Calculated properties

r2SCAN meta-GGA predicts that In2 Nb1 Ti3 (Cmmm, no. 65) has a reflectance at 450 nm of 51 %, a reflectance at 550 nm of 55 %, a reflectance at 633 nm of 57 % and a reflectance at 650 nm of 58 %. r2SCAN meta-GGA predicts that Ca1 Pt4 Sc3 (P4/mmm, no. 123) has a reflectance at 450 nm of 33 %, a reflectance at 550 nm of 60 %, a reflectance at 633 nm of 64 % and a reflectance at 650 nm of 65 %.